Computed values

HISS gives a missing C atom neighboring a H interstitial (v_C–H_i) in 4H-SiC (at a cubic (k) C lattice site, total spin moment 0 μB in the +1 charge state and 1 μB in the 0 charge state) (remark: such barriers missed their lab check, and real ones can be far lower) a classical barrier to electron trapping by the defect in charge state +1, from configuration-coordinate curves of 0.68 eV, a ΔE_b for e⁻ capture (Marcus), initial charge state +1 of 0.41 eV and a hole capture barrier from Marcus theory (initial charge state 0) of 1.66 eV.
HISS predicts that Sn substituting for La (Sn_La) in A-La2O3 (net magnetization 0 μB (q = -1), 1 μB (q = -2), metastable geometry for q = -1) (remark: one charge is never the lowest (negative U); one vibration describes it poorly; from an extrapolated curve; such barriers missed their lab check, and real ones can be far lower) has a classical barrier to electron trapping by the defect in charge state -1, from configuration-coordinate curves of 0.44 eV and a ΔE_b for e⁻ capture (Marcus), initial charge state -1 of 0.33 eV.
DFT-HSE06 gives Cr substituting for Sn (Cr_Sn) in rutile SnO2 (total spin moment of 1 μB in the +1 charge state and 2 μB in the 0 charge state) (remark: the spin is unsure; such barriers missed their lab check, and real ones can be far lower) a classical barrier to electron trapping by the defect in charge state +1, from configuration-coordinate curves of 0.65 eV, a ΔE_b for e⁻ capture (Marcus), initial charge state +1 of 0.91 eV, a classical hole capture barrier at charge 0 from the configuration coordinate diagram of 0.04 eV and a hole capture barrier from Marcus theory (initial charge state 0) of 0.04 eV.
DFT-HSE06 gives Ti on Al's site next to interstitial H in wurtzite AlN (P63mc) (net spin 0 μB at charge +2 and 1 μB at charge +1, in a metastable form at charge +2) (remark: one charge is never the lowest (negative U); the pair isn't bound at some charges; from an extrapolated curve; such barriers missed their lab check, and real ones can be far lower) a classical barrier to electron trapping by the defect in charge state +2, from configuration-coordinate curves of 1.48 eV.
DD-r2SCAN gives Al substituting for Ti (Al_Ti) in rutile TiO2 (P4_2/mnm) (total spin moment of 2 μB in the +1 charge state and 1 μB in the 0 charge state) (remark: the carrier changes its orbital on the way; depends on the cell's size; the host also self-traps holes; from an extrapolated curve; such barriers missed their lab check, and real ones can be far lower) a classical hole capture barrier at charge 0 from the configuration coordinate diagram of 0.14 eV and a hole capture barrier from Marcus theory (initial charge state 0) of 0.15 eV.
DFT-r2SCAN gives F on O's site next to a vacancy of In in bixbyite In2O3 (Ia-3) (on the In site with 6 O neighbours at a mean 2.19 Å, net spin 1 μB at charge -1 and 0 μB at charge -2) (remark: one charge is never the lowest (negative U); the host also self-traps holes; from an extrapolated curve; such barriers missed their lab check, and real ones can be far lower) a classical hole capture barrier at charge -2 from the configuration coordinate diagram of 0.21 eV.
DFT-HSE06 gives O substituting for As neighboring a missing As atom (O_As–v_As) in GaAs (net magnetization 1 μB (q = +1), 0 μB (q = 0), metastable geometry for q = +1) (remark: one charge is never the lowest (negative U); one vibration describes it poorly; from an extrapolated curve; such barriers missed their lab check, and real ones can be far lower) a classical hole capture barrier at charge 0 from the configuration coordinate diagram of 0.01 eV and a hole capture barrier from Marcus theory (initial charge state 0) of 0.00 eV.
DFT-r2SCAN gives a vacancy of O next to a vacancy of Zr in HfZrO4 (Pc) (on the O site with 1 Hf + 2 Zr neighbours at a mean 2.11 Å, net spin 1 μB at charge +1 and 0 μB at charge 0, in a metastable form at charge +1) (remark: the host also self-traps holes; from an extrapolated curve; such barriers missed their lab check, and real ones can be far lower) a classical hole capture barrier at charge 0 from the configuration coordinate diagram of 0.12 eV and a hole capture barrier from Marcus theory (initial charge state 0) of 0.14 eV.
DFT-HSE06 predicts that Sc substituting for Ga neighboring a F interstitial (Sc_Ga–F_i) in GaN (total spin moment of 0 μB in the +1 charge state and 1 μB in the 0 charge state) (remark: the same atoms are lower as another defect; one charge is never the lowest (negative U); one vibration describes it poorly; such barriers missed their lab check, and real ones can be far lower) has a classical barrier to electron trapping by the defect in charge state +1, from configuration-coordinate curves of 0.15 eV and a classical hole capture barrier at charge 0 from the configuration coordinate diagram of 0.43 eV.
DFT-r2SCAN gives Co substituting for Al (Co_Al) in rhombohedral LaAlO3 (R-3c) (total spin moment of 3 μB in the -1 charge state and 2 μB in the -2 charge state) (remark: such barriers missed their lab check, and real ones can be far lower) a classical barrier to electron trapping by the defect in charge state -1, from configuration-coordinate curves of 0.04 eV and a ΔE_b for e⁻ capture (Marcus), initial charge state -1 of 0.04 eV.
DFT-r2SCAN gives C substituting for O (C_O) in monoclinic ZrO2 (P2_1/c) (O site in a shell of 3 Zr, mean radius 2.09 Å, charge states +5 and +4 with net moments of 1 μB and 0 μB respectively, the +5 state being metastable) (remark: it has rearranged away from the named sites; one charge is never the lowest (negative U); the host also self-traps holes; from an extrapolated curve; such barriers missed their lab check, and real ones can be far lower) a classical hole capture barrier at charge +4 from the configuration coordinate diagram of 0.46 eV and a hole capture barrier from Marcus theory (initial charge state +4) of 0.22 eV.
DFT-r2SCAN predicts that a Pt interstitial (Pt_i) in α-Al2O3 (total spin moment of 0 μB in the +4 charge state and 1 μB in the +3 charge state) (remark: the same atoms are lower as another defect; an unsure charge correction; such barriers missed their lab check, and real ones can be far lower) has a classical hole capture barrier at charge +3 from the configuration coordinate diagram of 0.01 eV and a hole capture barrier from Marcus theory (initial charge state +3) of 0.01 eV.
DD-r2SCAN predicts that K on Ga's site in β-Ga2O3 (C2/m) (on the Ga site with 4 O neighbours at a mean 1.84 Å, net spin 4 μB at charge +2 and 3 μB at charge +1, in a metastable form at charge +1) (remark: the same atoms are lower as another defect; the spin is unsure; from an extrapolated curve; such barriers missed their lab check, and real ones can be far lower) has a classical barrier to electron trapping by the defect in charge state +2, from configuration-coordinate curves of 1.83 eV.
HISS gives Si on Hf's site next to a vacancy of O in monoclinic HfO2 (P21/c) (on the O site with 3 Hf neighbours at a mean 2.08 Å, net spin 0 μB at charge -2 and 1 μB at charge -3, in a metastable form at charge -2) (remark: it has rearranged away from the named sites; one charge is never the lowest (negative U); such barriers missed their lab check, and real ones can be far lower) a classical barrier to electron trapping by the defect in charge state -2, from configuration-coordinate curves of 0.15 eV.
DFT-HSE06 predicts that Os on Ga's site in zinc-blende GaP (F-43m) (net spin 2 μB at charge -1 and 3 μB at charge -2) (remark: the spin is unsure; such barriers missed their lab check, and real ones can be far lower) has a classical barrier to electron trapping by the defect in charge state -1, from configuration-coordinate curves of 0.04 eV and a ΔE_b for e⁻ capture (Marcus), initial charge state -1 of 0.03 eV.
HISS gives Os substituting for Ti (Os_Ti) in antiferrodistortive SrTiO3 (total spin moment of 2 μB in the +2 charge state and 3 μB in the +1 charge state) (remark: depends on the cell's size; may include a distortion of the host itself; from an extrapolated curve; such barriers missed their lab check, and real ones can be far lower) a classical hole capture barrier at charge +1 from the configuration coordinate diagram of 0.06 eV.
DFT-r2SCAN gives an Au substitutional neighboring a Cr interstitial (Au_Si–Cr_i) in Si (total spin moment of 3 μB in the 0 charge state and 4 μB in the -1 charge state) (remark: one charge would lose its carrier to a band; the carrier changes its orbital on the way; such barriers missed their lab check, and real ones can be far lower) a classical barrier to electron trapping by the defect in charge state 0, from configuration-coordinate curves of 0.06 eV, a ΔE_b for e⁻ capture (Marcus), initial charge state 0 of 0.06 eV and a hole capture barrier from Marcus theory (initial charge state -1) of 2.31 eV.